First-principles data

isolated slab with 6 metal-atom layers built from bulk P21/c Hf0.5Zr0.5O2 in the (-111) orientation, Hf and Zr in alternate planes, with 2 H2O taken up on each face, doped with 1 Si for Hf per 44 Å² cell, dopants in the outermost cation layer at the face with the higher vacuum level before doping; r2SCAN+rVV10 (remark: not checked against measurements; includes a lasting rearrangement of the host); mean effective coordination number of Si 4.8; mean bond length of Si 1.723 Å; mean Bader charge of Si 3.23 e; mean change in the bond vectors far from the dopants 0.01 Å